{"compound": "TlSCN", "space_group": "Pbcm", "method": "r2SCAN meta-GGA", "electronic part of the relative permittivity at the r²SCAN level": 4.43}
{"compound": "Rb2GeI2Br2", "space_group": "No. 42", "method": "r2SCAN meta-GGA", "electronic part of the relative permittivity at the r²SCAN level": 4.79}
{"compound": "defect chalcopyrite CdGa2S4", "space_group": "No. 82", "method": "r2SCAN meta-GGA", "electronic part of the relative permittivity at the r²SCAN level": 5.43, "experiment": "electronic permittivity 6.2 (along c, 300 K)"}
{"compound": "Ba2AuBi intermetallic", "space_group": "No. 225", "method": "r2SCAN meta-GGA", "electronic part of the relative permittivity at the r²SCAN level": 17.37}
{"compound": "sodium zirconium manganese hydride NaZrMnH6", "space_group": "No. 129", "method": "r2SCAN meta-GGA", "electronic part of the relative permittivity at the r²SCAN level": 6.77}
{"compound": "PbSb2S4", "space_group": "No. 166", "method": "r2SCAN meta-GGA", "electronic part of the relative permittivity at the r²SCAN level": 15.09}
{"compound": "Bi2SiO5", "space_group": "Cmc21", "method": "r2SCAN meta-GGA", "electronic part of the relative permittivity at the r²SCAN level": 4.55}
{"compound": "cesium oxide Cs2O2", "space_group": "No. 71", "method": "r2SCAN meta-GGA", "electronic part of the relative permittivity at the r²SCAN level": 2.97}